With r2SCAN, we obtain for Er7 Ni2 Te2 (Imm2, orthorhombic) a resistivity times mean free path along worst axis of 99.4 ×10⁻¹⁶ Ω m² and a spin polarisation of current of 7 %.